Crystal  Case  Functional  Remark  Result
a-Ga<sub>2</sub>O<sub>3</sub>  Ga atom (bonded to 4 O; to 5 O without the defect; 2.33 Å from the defect) at an O vacancy (charge 0; the missing O was bonded to 3 Ga; nearest metals Ga at 1.4 Å, Ga at 1.7 Å, Ga at 2.3 Å, Ga at 3.0 Å and Ga at 3.6 Å)  LAK on r2SCAN geometries  such values missed their lab check; a learned potential made the glass  quadrupole coupling C_Q of ⁷¹Ga 14.2 MHz
amorphous multicomponent oxide with In, Ga and Zn cations in a mole ratio of 1:4:1  Ga atom (bonded to 6 O; 3.91 Å from the defect) at interstitial H (charge +1; as a hydroxyl; nearest metals Ga at 2.4 Å, In at 2.7 Å, Ga at 3.0 Å, Zn at 3.1 Å and Ga at 3.4 Å)  LAK on r2SCAN geometries  such values missed their lab check; a learned potential made the glass  quadrupole coupling C_Q of ⁷¹Ga 17.3 MHz
non-crystalline In-Ga oxide of metal composition In:Ga = 1:5  Ga atom (bonded to 4 O; 3.14 Å from the defect) at an O vacancy holding one H (charge -1; as H on metal; the missing O was bonded to 1 In and 2 Ga; nearest metals Ga at 1.7 Å, In at 1.9 Å, Ga at 2.1 Å, Ga at 3.1 Å and Ga at 3.6 Å)  HSE06 on r2SCAN geometries  such values missed their lab check; a learned potential made the glass; metals trap two of the electrons, and in HSE06 such forms are almost never as stable as charge +1; the sign means little, as η is near 1  quadrupole coupling C_Q of ⁷¹Ga -17.8 MHz
amorphous Ga-Zn oxide (Ga:Zn = 2:1)  Ga atom (bonded to 4 O at 1.84 to 1.87 Å), defect-free, quenched sample 8  LAK on r2SCAN geometries  such values missed their lab check; a learned potential made the glass  quadrupole coupling C_Q of ⁷¹Ga 13.8 MHz
amorphous multicomponent oxide with In, Ga and Zn cations in a mole ratio of 2:3:1  Ga atom (bonded to 4 O; 3.49 Å from the defect) at interstitial H (charge -1; as a hydroxyl; nearest metals Ga at 2.3 Å, Zn at 2.5 Å, In at 2.6 Å, Ga at 3.1 Å and In at 3.1 Å)  DFT (r2SCAN)  such values missed their lab check; a learned potential made the glass; metals trap two of the electrons, and in HSE06 such forms are almost never as stable as charge +1; includes a lasting rearrangement of the glass  quadrupole coupling C_Q of ⁷¹Ga 24.6 MHz; field-gradient asymmetry η 0.22
non-crystalline Ga-Zn oxide of metal composition Ga:Zn = 5:1  Ga atom (bonded to 4 O; 3.00 Å from the defect) at an O vacancy (charge +2; the missing O was bonded to 3 Ga; nearest metals Ga at 1.9 Å, Ga at 2.2 Å, Ga at 2.3 Å, Ga at 3.0 Å and Ga at 3.5 Å)  LAK on r2SCAN geometries  such values missed their lab check; a learned potential made the glass  quadrupole coupling C_Q of ⁷¹Ga -17.6 MHz
amorphous multicomponent oxide with In, Ga and Zn cations in a mole ratio of 1:2:1  Ga atom (bonded to 4 O at 1.83 to 1.90 Å), defect-free, melt-quenched sample 6  r2SCAN with semicore states  such values missed their lab check; a learned potential made the glass  quadrupole coupling C_Q of ⁷¹Ga 15.7 MHz
non-crystalline In-Ga oxide of metal composition In:Ga = 1:2  Ga atom (neighbours O at 1.79, 1.83, 1.86 and 1.90 Å; nearest metal Ga at 2.92 Å; 2.4 Å from the defect) at interstitial H (charge +1; as a hydroxyl; nearest metals Ga at 2.4 Å, Ga at 2.4 Å, Ga at 3.0 Å, Ga at 3.1 Å and In at 3.4 Å)  LAK on r2SCAN geometries  such values missed their lab check; a learned potential made the glass  quadrupole coupling C_Q of ⁷¹Ga -16.1 MHz; field-gradient asymmetry η 0.41